Computed values

| Formula | System | Functional | Remark | Result |
|---|---|---|---|---|
| clean amorphous InGaZnO₄ surface | surface Zn atom (bonded to 4 O; 1.7 Å below the adsorbate-free surface's top heavy atom) beside intact adsorbed SiH3(NiPr2), at a coverage of 0.86/nm² | r2SCAN ΔSCF on r2SCAN+rVV10 geometries | its lab check passed, but had no case like this; one small patch, and a learned potential made the glass; partly dissociated, with a bond stretched by over 18%; at best metastable, as a reacted form is lower; a bond of the surface opens | Zn 2p3/2 core-level shift with respect to the substrate line 0.03 eV; Zn 2p3/2 XPS shift due to initial-state effects, measured from the substrate's own peak -0.12 eV; Zn 2p3/2 core-level shift from the substrate line (final-state part only) 0.15 eV |
| ZnO(101̄0) (wurtzite, clean surface) | surface Zn atom (bonded to 3 O, and to N of the adsorbate; 0.1 Å below the adsorbate-free surface's top heavy atom; one of 2 alike) beside the adsorbed product of the step Hf(NEtMe)4 → Hf(NEtMe)3* + NEtMe*, at a coverage of 0.75/nm² | HSE06 ΔSCF on r2SCAN+rVV10 geometries | its lab check passed, but had no case like this; the product may have lower forms | Zn 2p3/2 core-level shift with respect to the substrate line 0.37 eV |